Computed values

crystal  system  method  shortest P-Mo distance [Å]  Bader charge of the P solute [e]  expansion normal to the boundary, relative to the clean one [Å]
phosphorus at a Σ13 (510)[001] symmetrical tilt grain boundary in body-centered cubic molybdenum  interstitial, 1.32 solute atoms per nm²  r2SCAN  2.44  -1.29  0.12